Simulation summary

[PET-OMat-S (machine-learned potential)] GeSi4C4Sn (space group P3m1), neutral V_Si defect (site 1 of 4), 30-atom supercell, elemental reference states: E_form = -1.02 eV
[SevenNet-l3i5 (machine-learned potential)] ordered Hf0.5Ti0.5Si2 (space group Amm2): G_VRH = 75.64 GPa, modulus of elasticity (Hill average) = 194.1 GPa
[PBE+D3(BJ)] HfSeS (space group P-3m1), Br_Se defect (site 1 of 2), 1/16 substitution: energy of substitution = -0.33 eV
[r2SCAN] AlGaCu2O4(10-10) slab (space group P-3m1), thickness t = 10.1 Å: VBM depth below vacuum = 4.98 eV
[PBE] AlInPSb(11-20) slab (space group P3m1), thickness t = 4.3 Å: VBM depth below vacuum = 5.29 eV
[r2SCAN+rVV10] MnSb2F12 (space group P-1) (remark: doubtful): harmonic average of the effective mass of holes over crystal directions = 6.077 m₀
[PBE+D3(BJ)] ordered MoSe1.5Te0.5 (space group Pmc21), atomically thin sheet, layer count 2 (remark: doubtful): electron affinity = 3.60 eV
[r2SCAN] chalcopyrite GaAgS2(110) slab (space group I-42d), thickness t = 10.0 Å: VBM depth below vacuum = 6.21 eV
[PBE+D3(BJ)] Mo2Ta2S5Te3 (space group Cm), Cl_S defect (site 3 of 5), 1/10 substitution: energy of substitution = -0.20 eV
[PBEsol] Zr3Mg, (111) slab, film thickness ~10 Å: D(E) averaged from about 0.2 eV below to about 0.2 eV above EF = 1.260 states/eV per atom
[PBE] In3GaN4 (space group P63mc), neutral O interstitial, 32-atom cell, from the pure elements (remark: doubtful: it includes the strain energy of another functional's geometry): E_form = 1.84 eV
[PBEsol] CdHgSTe (space group R3m), I substituting for S, 1 in 7 (remark: doubtful): energy of substitution = -0.11 eV
[PBE+D3(BJ)] GeSSe (space group P3m1), atomically thin sheet, 1-layer: cleaving energy = 0.37 J m-2
[PBEsol] B20 MnSi(001) slab, thickness t = 6.8 Å: D(E) averaged from about 0.2 eV below to about 0.2 eV above EF = 0.611 states/eV per atom, spin polarization near the Fermi level = -30.58 %, largest atomic spin magnetic moment = 2.839 μ_B
[PBE] NaCl-type LiBr, neutral Br_Li defect, Li-rich case, periodic cell with 54 atoms: E_form = 8.05 eV
[WC] AlVMnB2 (space group C2/m) (remark: doubtful: it includes the strain energy of another functional's geometry): mixing energy relative to Mn2AlB2 and V2AlB2 in the Cmmm structure = -17.56 meV/atom